DFT results

With r²SCAN+rVV10, we obtain for 2H-barium nickel trioxide ((101̄0) in-plane biaxial strain of -0.75%) an E_strained − E_unstrained of 1.119 meV per atom and an avg. in-plane stress (+ = tension) of -1.863 GPa.
With PBEsol, we obtain for hexagonal FTeY [P6̄m2] a calculated bandgap of 0.59 eV.
Calculations on orthorhombic Zr-Ga-In-Al compound ZrGaInAl [Pmmm] with WC yield a near-Fermi-level density of states (DOS, window half-width ≈ 0.2 eV) of 0.408 states/eV per atom and a ⟨v_F⟩ of 6.455 10⁵ m/s.
Calculations on trigonal ordered Zn₀.₅Hg₀.₅Se₀.₅Te₀.₅ [P3m1] (+3% biaxial (001) strain at constant perpendicular cell length) with B1WC yield a calculated bandgap of 0.35 eV.
With DD-r²SCANH, we obtain for tetragonal Cs₂HgSnSe₄ (cesium mercury tin selenide) [I4̄] a calculated bandgap of 2.25 eV.
With TASK, we obtain for tetragonal Li₂MnSnSe₄ (lithium manganese tin selenide) [I4̄] ((001) in-plane biaxial strain of +3%) a largest local magnetic moment (spin contribution) of 4.532 μB.
Calculations on monoclinic HgLi₂SSe₃Sn [Cm] with r2SCAN yield a formation energy from the elements of -0.82 eV per atom.
Calculations on wurtzite magnesium telluride with LDA yield a total energy per atom referenced to the zinc-blende (B3) structure of -1.11 meV per atom.
Calculations on Mn3Co [P63/mmc] with LDA yield a calculated bandgap of 0.00 eV.
Calculations on cubic Cr-Ru compound CrRu₃ [Pm3̄m] with RPA@PBEsol (remark: doubtful: it includes the strain energy of another functional's geometry) yield a formation energy from the elements of 0.08 eV per atom.
With LAK, we obtain for NbO-type tungsten mononitride ((001) in-plane biaxial strain of -1%) a near-Fermi-level density of states (DOS, window half-width ≈ 0.2 eV) of 0.234 states/eV per atom, an E_strained − E_unstrained of 7.024 meV per atom and an avg. in-plane stress (+ = tension) of -9.171 GPa.
Calculations on cubic ordered Ta₀.₅Nb₀.₅ [Fd3̄m] with MS0 yield a near-Fermi-level density of states (DOS, window half-width ≈ 0.2 eV) of 1.349 states/eV per atom and a ⟨v_F⟩ of 5.657 10⁵ m/s.